- the reaction Ta(CH3)3(NH2)Cl2* + H* → Ta(CH3)2(NH2)Cl2* + CH4* on N-terminated ε-TaN(10-11): harmonic transition-state theory on rev-vdW-DF2 (remark: this method missed its lab check on barriers; a bond is so stretched that an adsorbate may be little more than its pieces; a pose with a barely broken bond is lower; the barrier may be far too high, as the path may not begin at the reactant's lowest pose; the path may not begin at the reactant's pose) log10 of the forward rate constant in s⁻¹ (200 °C, per site at unit coverages) -2.1, log10 of the forward rate constant in s⁻¹ (300 °C, per site at unit coverages) 0.7, log10 of the forward rate constant in s⁻¹ (400 °C, per site at unit coverages) 2.6
- CHCO(a) → CHC(a) + O(a) on the Ni(111) facet: harmonic transition-state theory on r2SCAN+rVV10//rev-vdW-DF2 (remark: the same calculation in rev-vdW-DF2 missed its lab check on barriers) log10 of the forward rate constant in s⁻¹ (200 °C) -6.0, log10 of the forward rate constant in s⁻¹ (300 °C) -2.8, log10 of the forward rate constant in s⁻¹ (400 °C) -0.5, log10 of the backward rate constant in s⁻¹ (300 °C, per site at unit coverages) -4.0